First-principles data

crystal  case  functional  remark  C_Q (e²qQ/h) of ¹⁷O [MHz]  quadrupole asymmetry parameter η
InGaZnO₄ in the amorphous state  O atom (bonded to 4 Zn; 3.41 Å from the defect) at an O vacancy (charge 0; the missing O was bonded to 2 Ga and 1 Zn; nearest metals In at 2.1 Å, Zn at 2.1 Å, Ga at 2.2 Å, Ga at 2.9 Å and In at 3.2 Å)  r2SCAN meta-GGA  such values missed their lab check; a learned potential made the glass  1.85  0.33